First-principles data

[r²SCAN+rVV10] amorphous MgAl2O4, one Ne atom, at one cell's bottleneck, in a ring of 4 Al, 1 Mg and 5 O atoms, centred 1.38 Å from the nearest atom of the undisturbed glass, closest contact Ne to O 2.18 Å, at the transition state (remark: a learned potential made the glass; bonds of the glass change): Bader atomic charge Q(Ne) = -0.08 e, displacement of the most displaced atom of the amorphous host = 0.83 Å, deformation energy of the glass = 1.29 eV
[r²SCAN+rVV10] amorphous Ta2O5 network, one Ne atom, at one cell's bottleneck, in a ring of 5 Ta and 5 O atoms, centred 1.5 Å from the nearest atom of the undisturbed glass, closest contact Ne to O 2.29 Å, at the transition state (remark: a learned potential made the glass; the top is approximate, as no saddle converged): Bader atomic charge Q(Ne) = -0.05 e, displacement of the most displaced atom of the amorphous host = 0.90 Å, deformation energy of the glass = 0.53 eV